{"compound": "(001)-oriented FeB-type NiY surface", "system": "5.4 Å film", "method": "MACE-MPA-0 (machine-learned potential)", "surface energy per unit area [J/m²]": 1.14}
{"compound": "Mg3P2", "space_group": "P-3m1", "system": "(10-11) surface, 12.5 Å film", "method": "LAK", "remark": "doubtful: it includes the strain energy of another functional's geometry", "surface energy per unit area [J/m²]": 0.96}
{"compound": "(10-10)-oriented PtMn3 surface", "space_group": "P63/mmc", "system": "8.9 Å film", "method": "DFT-PBE", "remark": "doubtful: it includes the strain energy of another functional's geometry", "surface energy per unit area [J/m²]": 2.48}
{"compound": "(110)-oriented NiPdFeMn surface", "space_group": "P4mm", "system": "5.7 Å film", "method": "PW91", "remark": "doubtful: it includes the strain energy of another functional's geometry", "surface energy per unit area [J/m²]": 1.80}